Simulation summary

r2SCAN+rVV10 run on orthorhombic (Pca2_1) Hf0.5Zr0.5O2(001) ferroelectric capacitor with O-terminated IrO2(100) electrodes at zero bias, 8 cation planes thick, ordered alloy, rutile IrO2 strained to fit the film, abrupt single-domain model, polarization counted from cubic fluorite, with 1 O removed for each outermost cation at its top interface, polarized away from the top interface, at the interface that the polarization points away from (remark: not checked against measurements; an electrode reconstructed) finished: areal density of contacts from the film's Hf to the electrode's O = 7.6 per nm², shortest length of contacts from the film's Hf to the electrode's O = 2.01 Å, mean length of contacts from the film's Hf to the electrode's O = 2.19 Å, areal density of contacts from the film's Zr to the electrode's O = 6.3 per nm², shortest length of contacts from the film's Zr to the electrode's O = 2.06 Å, mean length of contacts from the film's Zr to the electrode's O = 2.12 Å